Simulation summary

InGaZnO$_{4}$ in the amorphous state, In atom (neighbours O at 2.08, 2.09, 2.17, 2.22, 2.25 and 2.29 Å; nearest metal Zn at 3.13 Å; 5.13 Å from the defect) at interstitial H (charge 0; as H on metal; nearest metals Zn at 1.7 Å, Zn at 1.7 Å, Ga at 3.1 Å, Ga at 3.2 Å and Zn at 3.4 Å); HSE06 on r²SCAN geometries (remark: a learned potential made the glass; the structure isn't a minimum in HSE06; this form is never the stable one in HSE06); s contribution to the local spin moment in the PAW sphere: -0.001 electrons; atomic p spin population (PAW sphere): 0.000 electrons; d contribution to the atomic spin moment inside the PAW sphere: 0.001 electrons
amorphous indium zinc oxide with an atomic In:Zn ratio of 5:1, In atom (neighbours O at 2.05, 2.12, 2.22 and 2.34 Å; nearest metal In at 3.24 Å; 3.77 Å from the defect) with the most spin in its sphere at an O vacancy holding one H (charge 0; as H on metal; the missing O was bonded to 3 In and 1 Zn; nearest metals Zn at 2.1 Å, In at 2.1 Å, In at 2.2 Å, In at 2.4 Å and In at 3.4 Å); LAK on r²SCAN geometries (remark: a learned potential made the glass; it may ionize in a larger cell; this form is never the stable one in HSE06); s contribution to the local spin moment in the PAW sphere: 0.145 electrons; atomic p spin population (PAW sphere): 0.097 electrons; d contribution to the atomic spin moment inside the PAW sphere: -0.004 electrons